r²SCAN+rVV10 run on a free-standing (101) film of 5 cation layers cut from tetragonal (P42/nmc) HfO2, indexed on a 3.6 × 3.6 × 5.2 Å cell, with 1 × (O added as a peroxide) on each face per 45 Å² cell (remark: not checked against measurements) finished: mean bond length of peroxide O bound to 2 cations (at the surface) = 2.24 Å, mean Bader charge of peroxide O bound to 2 cations (at the surface) = -0.75 e